First-principles data

[DFT-HSE06] Sr6S5Se (C2/m): mean separation ⟨d⟩ between sulfur and its 6 closest neighbors = 3.030 Å
[DFT-HSE06] ordered Ba2PdTe0.75S0.25 (C2/m): mean separation ⟨d⟩ between sulfur and its 6 closest neighbors = 3.326 Å, mean separation ⟨d⟩ between tellurium and its 6 closest neighbors = 3.405 Å
[DFT-HSE06] SrBa5S6 (C2/m): mean separation ⟨d⟩ between sulfur and its 6 closest neighbors = 3.175 Å
[DFT-HSE06] Pb8SeS5Te2 (Fmm2): mean separation ⟨d⟩ between sulfur and its 6 closest neighbors = 3.075 Å
[DFT-r2SCAN] ordered Pb3SnTe1.5S0.5Se2 (Cm): mean separation ⟨d⟩ between sulfur and its 6 closest neighbors = 3.062 Å, mean separation ⟨d⟩ between tellurium and its 6 closest neighbors = 3.211 Å
[DFT-r2SCAN] Sc6Se2Te3S (C2): mean separation ⟨d⟩ between sulfur and its 6 closest neighbors = 2.485 Å, mean separation ⟨d⟩ between tellurium and its 6 closest neighbors = 2.964 Å
[DFT-r2SCAN] Sc4CSeS2 (Cmmm): mean separation ⟨d⟩ between sulfur and its 6 closest neighbors = 2.591 Å
[DFT-r2SCAN] Ba6SeS4 (C2/m): mean separation ⟨d⟩ between sulfur and its 6 closest neighbors = 3.219 Å, mean separation ⟨d⟩ between selenium and its 6 closest neighbors = 3.282 Å